rhombohedral HgMgSeTe (space group #160), (11-20) slab, film 4.4 angstroms in thickness / r2SCAN / E_vac − E_CBM 3.43 eV
monoclinic W4InScCu2O16 (space group #5) / PBEsol / density 7.758 g/cm3 / average nearest-neighbour interatomic distance 1.897 Å / unit cell dimension a 9.521 Å / lattice parameter b 11.57 Å / cell parameter along the c axis 4.968 Å / β (conventional cell) 91.38 degrees
orthorhombic VTi2WO8 (space group #35), neutral vacancy on the O sublattice (v_O) (site 1 of 4), 24-atom supercell / PBE / mean density of states in a window of roughly ±0.4 eV centred on EF 0.433 states/eV per atom / spin polarization near the Fermi level 38.10 % / cell spin magnetic moment 5.969 μB / largest single-site spin moment (m_max) 1.512 μB
MnPS3 (space group C2/m), neutral Mn vacancy, 30-atom cell, from the pure elements / PET-OMat-S (machine-learned potential) (remark: doubtful: it includes the strain energy of another functional's geometry) / E_f 0.90 eV